Computed values

- (110)-oriented Co2Ti3 surface [P4/mmm], t_film = 8.3 Å: DFT (PBEsol) (remark: doubtful: two programs disagree under PBEsol) net magnetic moment 0.00 μB per atom
- MnTe2S6 [C2/m], sheet, 1 layer: DFT-LDA net magnetic moment 0.33 μB per atom
- FeCoNi3 [Cmcm]: BEEF-vdW net magnetic moment 1.23 μB per atom
- Co2Ge, film with its surfaces parallel to the (100) planes, ≈7 Å thick, Co → Ni substitution at the outermost Co sites: HSE06 hybrid DFT net magnetic moment 0.81 μB per atom
- (110)-oriented AuURbSe3 surface [Cmcm], t_film = 4.0 Å: DFT-LDA net magnetic moment 0.33 μB per atom
- Al3ZnEu [F222]: HSE06 hybrid DFT net magnetic moment 1.41 μB per atom
- ZrMnGe, (001) film, about 14 Å thick (on the ordered crystal's own axes), with Ta for the outermost Zr: HSEsol net magnetic moment 0.78 μB per atom
- CrSeI [P2_1/m]: rVV10 net magnetic moment 1.00 μB per atom